r2SCAN+rVV10 predicts that orthorhombic Cu2MoO6 (space group Pbcn) has a calculated E_g (direct) of 0.48 eV.
r2SCAN+rVV10 predicts that triclinic GaMoSbSe5 (space group P-1) has a calculated E_g (direct) of 0.88 eV.
HSE06 predicts that cubic Na3FeN2 (space group Ia-3) has a calculated E_g (direct) of 2.13 eV.
r2SCAN+U gives orthorhombic Ni2NbO5 (space group Pbcn) a calculated E_g (direct) of 1.19 eV.